| compound | case | theory | remark | core-level O 1s binding-energy shift (relative to its element's mean in the defect-free film) [eV] |
|---|---|---|---|---|
| amorphous InGaZnO₄ | O atom (neighbours Zn at 1.95 Å (which has 4 O), Zn at 1.97 Å (4 O), In at 2.14 Å (6 O), In at 2.28 Å (6 O)), quenched structure 2, no defects | HSE06 ΔSCF on r2SCAN geometries | not checked against measurements; a learned potential made the glass | -0.46 |